Computed values

TiVMoZn in P4mm; r2SCAN; field gradient Vzz (Ti) 0.76 ×10²¹ V/m²; field gradient's asymmetry (Ti) 0.00; quadrupole coupling size (Ti) 4.57 MHz; highest NQR line (Ti) 0.979 MHz; field gradient Vzz (V) 0.17 ×10²¹ V/m²; field gradient's asymmetry (V) 0.00
Co₄La₃Zn₂ in C2/m, #12; r2SCAN; field gradient Vzz (Zn) 7.34 ×10²¹ V/m²; field gradient's asymmetry (Zn) 0.52; quadrupole coupling size (Zn) 21.7 MHz; highest NQR line (Zn) 6.20 MHz
Hf₂N₆ScTi₃ in C2/m, #12; r2SCAN; field gradient Vzz (Sc) -0.12 ×10²¹ V/m²; field gradient's asymmetry (Sc) 0.30; quadrupole coupling size (Sc) 0.638 MHz; highest NQR line (Sc) 0.135 MHz; field gradient Vzz (Hf) -0.72 ×10²¹ V/m²; field gradient's asymmetry (Hf) 0.14
GaIrRhV in I4̄m2, #119; r2SCAN; field gradient Vzz (Ga) 0.98 ×10²¹ V/m²; field gradient's asymmetry (Ga) 0.34; quadrupole coupling size (Ga) 4.03 MHz; highest NQR line (Ga) 2.06 MHz